Compound, Symmetry, System, Functional, Remark, Result
HfO2, "Pca2_1, No. 29", "yttrium–yttrium complex (YHf–YHf), charge -1, spin 1/2, about C1 symmetry, nucleus: Hf with 7 O at 2.05 to 2.21 Å, 2.12 Å from the atom with the most spin", r2SCAN on HSE06 geometries, this charge is never the stable one; the electron may be partly the host's own, site spin magnetisation (Voronoi-cell integration) -0.012 electrons
4H-CSi, -, "molybdenum incorporated on the silicon sublattice (MoSi), 4H polytype, charge +1, spin 1/2, on the quasi-cubic site of Si, about Cs symmetry, nucleus: Si with 4 C at 1.87 to 1.90 Å, 3.08 Å from the atom with the most spin, mean of 2 alike", HSE06 hybrid DFT, -, site spin magnetisation (Voronoi-cell integration) 0.014 electrons; s-projected spin magnetization within the atom's PAW sphere 0.004 electrons; p-projected spin magnetization within the atom's PAW sphere 0.007 electrons; integrated d spin density inside the atomic PAW sphere 0.001 electrons
HfZrO4, Pc, "N on O's site next to Y on Hf's site, polar orthorhombic phase, Hf and Zr in alternate (001) planes, charge +3, spin 1/2, on the O site with 2 Hf and 1 Zr at a mean 2.11 Å, about C1 symmetry, nucleus: Hf with 7 O at 2.07 to 2.34 Å, 3.19 Å from the atom with the most spin", r2SCAN on HSE06 geometries, -, site spin magnetisation (Voronoi-cell integration) 0.008 electrons
Si, -, "oxygen–tellurium complex (O_i–Te_Si), charge +1, spin 1/2, about Cs symmetry, nucleus: Si with 4 Si at 2.35 to 2.36 Å, 5.75 Å from the atom with the most spin, mean of 2 alike, the lower in isotropic coupling's size of 2 such", r2SCAN on HSE06 geometries, probably depends on the cell's size, site spin magnetisation (Voronoi-cell integration) 0.009 electrons